DFT results

At the PET-OMat-S (machine-learned potential) level, Sn_P in chalcopyrite CdGeP2 (1 in 16) shows an energy of substitution of 1.25 eV.

According to HSE06, Ge substituting for Ir in Nb3Ir (Pm-3n) (1 in 8) has an energy of substitution of 1.01 eV.

According to PBEsol+DMFT, Co2Pd3Ni (#1) has a maximum PM-phase persistent d-shell moment of 1.689 μB, a largest equal-time local magnetic moment of any d shell of 1.929 μB and a quasiparticle mass renormalisation of 3.977.

At the HSE12s level, K2Ag2GeS4 (001) (#70) (10.4 Å film) shows an electron affinity (EA) of 2.36 eV.

At the PBEsol level, the (110) surface of NbAu2Ag (P4/mmm) (4.1 Å film) shows a density of electronic states g(E) within roughly 0.2 eV on either side of the Fermi level of 0.809 states/eV per atom.

According to SevenNet-0 (machine-learned potential), SrCaCu2As2 (P-3m1) has a mean atomic volume of 21.4 Å3/atom.

According to PBEsol, SmNi2Si2 (100) (#139) (7.9 Å film) has a surface energy γ of 1.65 J/m2.

According to MACE-MPA-0 (machine-learned potential), a neutral La-on-Mg antisite in MgLa2Ge2 (P4/mbm) (30-atom cell, from the pure elements) has a defect formation enthalpy ΔH_f of 0.58 eV.